Calculated properties

Within DFT-LDA, a thin (001)-oriented layer of rubidium fluoride (RbF) (t ≈ 11 Å, outermost Rb atoms replaced with K) is found to have an EA of 1.10 eV.

The (001) facet of scheelite calcium tungstate (d_slab = 11.5 Å) was studied in GGA-PBEsol, where its EA equals 3.62 eV.